Computed values

r2SCAN+rVV10 gives the reaction C5H9O2* + H2O → tBuCOOH + OH* at a full inhibitor layer of pivalic acid (bound by tBuCOOH + OH* → C5H9O2* + H2O; 3.3 per nm²) on a-HfO2 (6.7 OH/nm²) (1.19 nm² supercell) (remark: one patch of a glass that a learned potential made) a H-O distance at the transition state (a bond that the reaction forms, shorter of two) of 1.13 Å, a H-O distance at the transition state (a bond that the reaction forms, longer of two) of 1.42 Å, a dTS(O–Hf) of the bond formed in the reaction of 2.13 Å, a shorter of the two scissile oxygen–hydrogen bond distances at the transition state of 1.06 Å, an oxygen–hydrogen distance in the transition state for the longer of the two such bonds broken in the reaction of 1.32 Å and a dTS(C–Hf) of the bond cleaved in the reaction of 3.20 Å.
optB88-vdW//r2SCAN+rVV10 gives the reaction [C4H9S]* + HfCp2Me2 → Me* + [C4H9S]Hf(C5H5)2Me (HfCp2Me2 = bis(cyclopentadienyl)dimethylhafnium) at a full inhibitor layer of butanethiol (bound by BuSH → C4H9S* + ½ H2; 6.1 per nm²), less one molecule per cell, on bare W(110) (1.48 nm² cell) (remark: not checked against measurements; from a constrained structure, not a true saddle; the reference layer relaxed to a lower form) an ETS − E(separated reactants) of 4.41 eV and an activation barrier from the adsorbed state of 5.19 eV.
transition-state theory on rev-vdW-DF2//r2SCAN+rVV10 gives the reaction MoO2(acac)2 → MoO2(acac)* + acac* (MoO2(acac)2 = bis(acetylacetonato)dioxomolybdenum) on bare TiN(100) (1.78 nm² cell, gas at 10 Pa) (remark: this method missed its lab check on sticking probabilities; a higher saddle may lie on the way; crowded by its periodic images; the adsorbed molecule has a nearly broken bond; the saddle may be that of another motion) a log10 of the rate constant from the adsorbed state in s⁻¹ at 250 °C of 4.8.
optB88-vdW//r2SCAN+rVV10 gives the reaction O-H* + Cu(dmap)2 → O-Cu(dmap)* + Hdmap (Cu(dmap)2 = bis(1-dimethylamino-2-propoxo)copper) at a full inhibitor layer of (dimethylamino)trimethylsilane (bound by SiMe3(NMe2) + H* → SiC3H9* + C2H7N; 2.8 per nm²) on a-SiO2 (4.1 OH/nm²) (1.45 nm² supercell) (remark: not checked against measurements; crowded by its periodic images; one patch of a glass that a learned potential made; the slab has a lower form) an activation barrier from the adsorbed state of 1.86 eV.
transition-state theory on optB88-vdW//r2SCAN+rVV10 gives the reaction [C8H20NSi]* + HfCp(NMe2)3 → NMe2* + [C8H20NSi]Hf(C5H5)(NMe2)2* (HfCp(NMe2)3 = (cyclopentadienyl)tris(dimethylamido)hafnium) at a full inhibitor layer of butyl(dimethylamino)dimethylsilane (bound by SiMe2(nBu)(NMe2) → SiC8H20N* + ½ H2; 1.9 per nm²) on bare Ru(0001) (1.57 nm² cell, gas at 10 Pa) (remark: not checked against measurements; from a constrained structure, not a true saddle; the final products' energy is unknown; with estimated vibrations) a log10(net TOF / s⁻¹) at 150 °C, without competing reactions of -28.0, a log10(net TOF / s⁻¹) at 250 °C, without competing reactions of -24.0 and a log10(net TOF / s⁻¹) at 350 °C, without competing reactions of -21.2.
transition-state theory on r2SCAN+rVV10 predicts that the reaction Ru(EtCp)(dmpd) → C14H19Ru* + H* (by C-H scission; Ru(EtCp)(dmpd) = (2,4-dimethylpentadienyl)(ethylcyclopentadienyl)ruthenium) at a full inhibitor layer of acetylacetone (enol) (bound by Hacac → C5H7O2* + ½ H2; 2.7 per nm²) on clean Cu(111) surface (lateral cell area 1.48 nm², under 10 Pa of gas) (remark: not checked against measurements; an unconfirmed saddle; assumes that the H is carried off; the inhibitors move aside, over an unknown barrier; with estimated vibrations) has a log10(net TOF / s⁻¹) at 150 °C, without competing reactions of -17.2, a log10(net TOF / s⁻¹) at 250 °C, without competing reactions of -14.1 and a log10(net TOF / s⁻¹) at 350 °C, without competing reactions of -12.0.